First-principles data

| Crystal | Space group | Method | Remark | E_f [eV/atom] |
|---|---|---|---|---|
| ErGd2Ni | Pnma | PBE+U | - | -0.2 |
| Lu2Zn17 | R-3m | GGA-PBEsol | doubtful: it includes the strain energy of another functional's geometry | -0.2 |
| TlAuP2 | R3m | MACE-MPA-0 (machine-learned potential) | - | 0.2 |
| GeGaInSe4 | I-4m2 | MACE-MPA-0 (machine-learned potential) | - | -0.3 |
| Cd2GaIn3O8 | R-3m | MACE-MPA-0 (machine-learned potential) | - | -1.6 |
| CsNaSeO4 | P-3m1 | GGA-PBEsol | - | -1.3 |
| CdMg3O4 | P3m1 | GGA-PBE | - | -2.2 |
| Cs4GaPCl12 | R-3m | SevenNet-0 (machine-learned potential) | doubtful: it relaxed to a cell whose proportions differ from the given one's by over 8% | -1.4 |
| half-Heusler HfPtGe | - | GGA-PBE | - | -1.0 |
| InAlBi2 | Pmmm | RPBE | - | 0.2 |
| Ti3Se2O4 | C2 | GGA-PBE | - | -2.3 |
| ScInO3 | Cm | r2SCAN+D3(BJ) | doubtful: it includes the strain energy of another functional's geometry | -2.8 |